{"compound": "α-moly disilicide", "system": "(101) slab", "method": "r2SCAN", "electron work function [eV]": 5.07, "measured": "MoSi2 (I4/mmm): work function = 4.73 eV"}
{"compound": "orthorhombic Ta1 W3", "space_group": "Immm", "system": "(110) slab", "method": "r2SCAN", "electron work function [eV]": 4.40}
{"compound": "Os2TiAl", "space_group": "P63/mmc", "system": "(10-11) surface", "method": "r2SCAN", "electron work function [eV]": 4.19}
{"compound": "trigonal Mn3 Ni2 Zn1", "space_group": "P3̄m1", "system": "(112̄0) slab", "method": "r2SCAN", "electron work function [eV]": 4.46}